DFT results

Compound & System & Method & Remark & Isotropic ¹⁷O hyperfine constant A_iso [MHz] & Uniaxial hyperfine constant b of the oxygen-17 nucleus (A∥ = a + 2b) [MHz] & ¹⁷O nuclear quadrupole coupling e²Qq/h [MHz] & Local spin population from Voronoi analysis [electrons] \\
\hline
monoclinic hafnia & Al–Si complex (Al_Hf–Si_Hf), charge 0, spin 1/2, about C1 symmetry, nucleus: O with 1 Si at 1.66 Å and 2 Hf at 2.19 to 2.71 Å, 2.13 Å from the atom with the most spin & PBEsol on HSE06 geometries & a lower, rearranged state exists & -48.8 & -56.9 & 5.35 & 0.355 \\